Simulation summary

Pt₂SeS (space group Fmmm), -0.75% uniaxial strain along [100] by PET-OMAD-S (machine-learned potential) => lowest Γ-point phonon frequency excluding acoustic modes (imaginary reported as negative) 54.31 cm⁻¹